Simulation summary

Compound; Space group; Case; Functional; Result
trigonal Hf5TiC3N3; P3m1, trigonal; oxygen on the nitrogen site (ON) (site 2 of 3), 1/9 substitution; HISS; density of states within about 0.4 eV of the Fermi level 0.195 states/eV per atom
orthorhombic NbW2MoTe8; Pmm2, orthorhombic; antimony on the tellurium site (SbTe) (next to 1 Nb and 2 W), 1/16 substitution; r2SCAN+rVV10; density of states within about 0.4 eV of the Fermi level 0.351 states/eV per atom
tetragonal SrScAs; P4/nmm, tetragonal; neutral arsenic vacancy (VAs), 48 atoms per supercell; r2SCAN+rVV10; density of states within about 0.4 eV of the Fermi level 0.806 states/eV per atom
rhombohedral Ru2Ni3Cu2; R-3m, rhombohedral; gold on the nickel site (AuNi) (next to 12 Ni), 16.7% Au doping; optB88-vdW; "density of states within about 0.4 eV of the Fermi level 1.162 states/eV per atom; spin polarisation near the Fermi level -24.61 %; largest spin moment on one atom 0.624 μB"